Calculated properties

Calculations on a sheet of ZrSnS2TeSe with DFT-PBE (remark: doubtful: it includes the strain energy of another functional's geometry) yield a mixing enthalpy ΔH_mix with respect to ZrSnS₂Se₂ and ZrSnS₂Te₂ in the same 2D structure of 5.692 meV/atom.